Calculated properties

Compound  Symmetry  Method  Result
Pd2Cu5Al  No. 55  r2SCAN  Pd 4d PDOS per atom integrated over occupied states 9.4; centre of gravity of the occupied Pd 4d states with respect to the Fermi energy -3.72 eV; Cu 3d PDOS per atom integrated over occupied states 9.8; centre of gravity of the occupied Cu 3d states with respect to the Fermi energy -2.93 eV; Al 3p PDOS per atom integrated over occupied states 2.4; centre of gravity of the occupied Al 3p states with respect to the Fermi energy -4.34 eV
CoNi14Pd  No. 38  r2SCAN  atomic volume 11 Å^3/atom
Ti2Al  No. 194  r2SCAN  ω_p 3.19 eV; RMS Fermi velocity 2.57 ×10⁵ m/s; product of electrical resistivity ρ and carrier mean free path λ 13.1 ×10⁻¹⁶ Ω m²; lowest free-carrier plasma energy 2.85 eV; largest intraband plasma frequency 3.77 eV; best-axis ρλ 10.0 ×10⁻¹⁶ Ω m²
MgRh2IrB  No. 123  r2SCAN  Rh 4d PDOS at E_F (states/eV/Rh atom) 0.71; Ir 5d PDOS at E_F (states/eV/Ir atom) 0.68; B 2p PDOS at E_F (states/eV/B atom) 0.052